Within rev-vdW-DF2, arsenic incorporated at one Si lattice site 1.9 Å beneath the TaSi₂(10-12) surface (Si-terminated) (remark: this method missed its lab check on pure metals) is found to have an E_form(As_Si) with respect to AsH₃(g) − 3/2 H₂(g) and solid Si of -0.50 eV and a segregation energy E_seg with respect to the same type of site at a depth of 4.2 Å (negative if this site is favoured) of -0.13 eV.